Computed values

Crystal	Space group	Method	Result
CuGe2O8Y2	Cm, No. 8	r2SCAN	density of states effective mass for electrons 12 m₀; electron effective density of states (Nc) at room temperature 9.9e+20 cm⁻³; spacing of the two lowest conduction bands in the spin channel of the CBM 0.00 eV; hole effective mass 9.4 m₀; effective hole mass for density of states calculations 12 m₀; N_v at room temperature 1.1e+21 cm⁻³
Ga2TaSbO8	Cmmm	r2SCAN	density of states effective mass for electrons 0.83 m₀; electron effective density of states (Nc) at room temperature 1.9e+19 cm⁻³; energy separation to the next conduction band 1.38 eV; hole effective mass 1.7 m₀; effective hole mass for density of states calculations 1.6 m₀; N_v at room temperature 5.3e+19 cm⁻³